Task: estimate the PET-OMAD-S+D3(BJ) (machine-learned potential) result for ordered Hf0.5Zr0.5Se2 (space group C2/m).
Answer: E_f -1.31 eV/atom

Task: estimate the LDA result for a two-dimensional (2D) nanosheet of ordered SnS1.5Se0.5 (space group Pm) (3-layer slab).
Answer: calculated Eg 0.75 eV

Task: estimate the rev-vdW-DF2 result for Mg2H2O3 (space group P-3m1).
Answer: calculated Eg 3.87 eV

Task: estimate the PET-OMat-S (machine-learned potential) result for the (001) surface of bcc Fe (space group Im-3m) (8.5 Å film).
Answer: surface formation energy 2.67 J m-2
When Fe (δ, Im-3m) is measured, the mean surface energy is 2.08 J/m² (polycrystal).

Task: estimate the PBE result for a sheet of FeS (space group P4/nmm) (2 layers) (remark: doubtful).
Answer: work function 4.84 eV

Task: estimate the LDA result for rock-salt CdTe.
Answer: mean density of states in a window of roughly ±0.2 eV centred on EF 0.478 states/eV per atom and Fermi-surface average of vF 5.617 10⁵ m/s

Task: estimate the PBE result for a (1 1 0) slab of IrRhZnGe (space group F-43m) (film thickness 8.6 Å).
Answer: mean nearest-neighbour (NN) spacing 2.561 angstrom, film thickness measured between the outermost atomic centers 7.063 angstrom and minimum nearest-neighbour distance 2.497 angstrom

Task: estimate the PBEsol result for neutral antisite gallium on the aluminum sublattice (Ga_Al) (site 1 of 4) in Ga4Al4P7As (space group P3m1) (supercell size: 48 atoms).
Answer: average outward relaxation of the first-neighbor shell around the defect -0.006 angstrom and displacement d_max of the most displaced host atom 0.008 angstrom

Q: What does SCAN give for boron replacing silicon (B_Si) (site 2 of 2) in MoSiC2 (space group P3m1) (1 out of 8)?
A: The mean density of states in a window of roughly ±0.4 eV centred on EF is 0.391 states/eV per atom.

Task: estimate the SevenNet-0 (machine-learned potential) result for Zr2SiGeO8 (space group Pmmm).
Answer: average volume per atom 11.3 Å³ per atom

Task: estimate the MACE-MPA-0 (machine-learned potential) result for a neutral tantalum interstitial (Ta_i) in Ta (space group Im-3m) (supercell size: 32 atoms, reference: pure elements).
Answer: ΔEf 6.90 eV

Task: estimate the MACE-MPA-0 (machine-learned potential) result for CuAu-ordered In0.5Ga0.5P.
Answer: average volume per atom 23.8 Å³ per atom

Task: estimate the PBE result for InAg (space group P4/mmm).
Answer: mean density of states in a window of roughly ±0.4 eV centred on EF 0.346 states/eV per atom and mixing energy relative to In and Ag in the I4/mmm structure 18.44 meV atom⁻¹

Task: estimate the LDA result for a (11-20) slab of CdHgSTe (space group R3m) (film thickness 4.4 Å) (remark: doubtful: it includes the strain energy of another functional's geometry).
Answer: surface formation energy 0.31 J m-2

Task: estimate the LDA result for a neutral vacant sulfur site (Vac_S) (site 1 of 2) in Ga8Te3Se3S2 (space group Pm) (supercell size: 32 atoms, reference: pure elements) (remark: doubtful: it includes the strain energy of another functional's geometry).
Answer: ΔEf 3.22 eV

Task: estimate the SevenNet-l3i5 (machine-learned potential) result for a neutral O vacancy (site 3 of 4) in HfZrO4 (space group Pc) (24-atom cell, from the pure elements).
Answer: ΔEf 6.67 eV

Q: What does r2SCAN give for vanadium replacing molybdenum in ordered W0.8Mo0.2 (space group R-3m) (1 out of 7) (remark: doubtful: it includes the strain energy of another functional's geometry)?
A: The ΔE_sub is -0.50 eV.

Q: What does r2SCAN give for MgIn (space group Amm2)?
A: The mean density of states in a window of roughly ±0.4 eV centred on EF is 0.407 states/eV per atom.

Task: estimate the PBEsol result for Al4PBi2Sb (space group I-42m).
Answer: E_f -0.08 eV/atom

Q: What does PBEsol give for a (1 0 0) slab of tetragonal ZrO2 (film thickness 7.2 Å)?
A: The E_vac − E_CBM is 2.60 eV.
In the lab, ZrO2 (phase not stated) shows an electron affinity of 2.07 eV.

Q: What does PBE give for a neutral C-on-Ge antisite in Si4GeC3 (space group P-43m) (32-atom cell)?
A: The mean density of states in a window of roughly ±0.4 eV centred on EF is 0.074 states/eV per atom.

Task: estimate the r2SCAN result for a (101)-oriented film of Ta2Si (approx. thickness 10 Å, Pb instead of the outermost Si).
Answer: mean density of states in a window of roughly ±0.2 eV centred on EF 0.639 states/eV per atom

Task: estimate the LDA result for a (1 1 0) slab of B2 MgAu (film thickness 6.9 Å) (remark: doubtful: it includes the strain energy of another functional's geometry).
Answer: surface formation energy 1.06 J m-2

Task: estimate the LDA result for Zn3S2Se (space group Cc).
Answer: average volume per atom 19.4 Å³ per atom